Calculated properties

Na2NbO6Ta (Pmm2, #25) by SevenNet-l3i5 (machine-learned potential) -> E_f -2.52 eV per atom
TiMoCo4 (F-43m) by PBE (remark: doubtful: it includes the strain energy of another functional's geometry) -> E_f -0.06 eV per atom